{"formula": "zincblende GeSi", "case": "Co at an interstitial site (Coᵢ), an ordered alloy, net spin 2 μB at charge +1 and 3 μB at charge 0", "xc": "HSE06", "mass-weighted displacement ΔQ between the charge states (+1/0) [amu^½ Å]": 0.31, "largest displacement of an atom between the charge states (+1/0) [Å]": 0.01}